Simulation summary

## Li<sub>2</sub>PbSe<sub>4</sub>Si in Cm, No. 8
r²SCAN results
field gradient Vzz (Li): 0.163 ×10²¹ V/m²
field gradient's asymmetry (Li): 0.03
quadrupole coupling size (Li): 0.158 MHz
highest NQR line (Li): 0.079 MHz
field gradient Vzz (Pb): -3.82 ×10²¹ V/m²
field gradient's asymmetry (Pb): 0.53

## CdInLiO<sub>3</sub> in P2<sub>1</sub>/m, No. 11
r²SCAN results
field gradient Vzz (Li): -0.128 ×10²¹ V/m²
field gradient's asymmetry (Li): 0.96
quadrupole coupling size (Li): 0.124 MHz
highest NQR line (Li): 0.071 MHz
field gradient Vzz (Cd): 11.8 ×10²¹ V/m²
field gradient's asymmetry (Cd): 0.25

## NdGa3(BO3)4 in R32
r²SCAN results
field gradient Vzz (Ga): -1.08 ×10²¹ V/m²
field gradient's asymmetry (Ga): 0.77
quadrupole coupling size (Ga): 4.47 MHz
highest NQR line (Ga): 2.45 MHz

## La<sub>2</sub>P<sub>4</sub>Si in P2<sub>1</sub>/m, No. 11
r²SCAN results
field gradient Vzz (Si): 2.75 ×10²¹ V/m²
field gradient's asymmetry (Si): 0.35

## CaSbSc in P4/nmm, No. 129
r²SCAN+rVV10 results
field gradient Vzz (Ca): -2.02 ×10²¹ V/m²
field gradient's asymmetry (Ca): 0.33
quadrupole coupling size (Ca): 1.99 MHz
highest NQR line (Ca): 0.422 MHz
field gradient Vzz (Sc): -1.52 ×10²¹ V/m²
field gradient's asymmetry (Sc): 0.87

## GaSSb in Cmc2<sub>1</sub>, No. 36
r²SCAN+rVV10 results
field gradient Vzz (Ga): -7.85 ×10²¹ V/m²
field gradient's asymmetry (Ga): 0.61
quadrupole coupling size (Ga): 32.4 MHz
highest NQR line (Ga): 17.2 MHz
field gradient Vzz (Sb): -11.4 ×10²¹ V/m²
field gradient's asymmetry (Sb): 0.64

## Mo3Ni2Pt4 in C2/m
r²SCAN results
field gradient Vzz (Ni): -0.77 ×10²¹ V/m²
field gradient's asymmetry (Ni): 0.69
quadrupole coupling size (Ni): 3.00 MHz
highest NQR line (Ni): 1.61 MHz

## Ba3LaAl2O8 in P2/c
r²SCAN results
field gradient Vzz (La): -15.6 ×10²¹ V/m²
field gradient's asymmetry (La): 0.14
quadrupole coupling size (La): 77.6 MHz
highest NQR line (La): 16.6 MHz
field gradient Vzz (Al): -0.47 ×10²¹ V/m²
field gradient's asymmetry (Al): 0.60

## CaLa<sub>3</sub>S<sub>4</sub> in Pm-3m, No. 221
r²SCAN+rVV10 results
field gradient Vzz (Ca): 0.00 ×10²¹ V/m²
field gradient Vzz (La): -1.15 ×10²¹ V/m²
field gradient's asymmetry (La): 0.00
quadrupole coupling size (La): 5.70 MHz
highest NQR line (La): 1.22 MHz

## NaAlMo2O8 in C2/c
r²SCAN results
field gradient Vzz (Na): 0.56 ×10²¹ V/m²
field gradient's asymmetry (Na): 0.42
quadrupole coupling size (Na): 1.40 MHz
highest NQR line (Na): 0.719 MHz
field gradient Vzz (Al): 0.66 ×10²¹ V/m²
field gradient's asymmetry (Al): 0.27

## Nb<sub>3</sub>P in P4<sub>2</sub>/n, No. 86
r²SCAN results
field gradient Vzz (P): 2.12 ×10²¹ V/m²
field gradient's asymmetry (P): 0.60

## Ge<sub>2</sub>MgRh in Cmcm, No. 63
r²SCAN results
field gradient Vzz (Mg): -2.36 ×10²¹ V/m²
field gradient's asymmetry (Mg): 0.92
quadrupole coupling size (Mg): 11.3 MHz
highest NQR line (Mg): 3.04 MHz
field gradient Vzz (Rh): -2.37 ×10²¹ V/m²
field gradient's asymmetry (Rh): 0.07